{"formula": "NaLaPb₂", "sg": "P4/mmm", "xc": "DFT (LDA)", "shear modulus [GPa]": 29, "tensile modulus [GPa]": 72}
{"formula": "Tb₄As₃Se", "sg": "I4/mmm", "xc": "r²SCAN+rVV10", "shear modulus [GPa]": 60, "tensile modulus [GPa]": 147}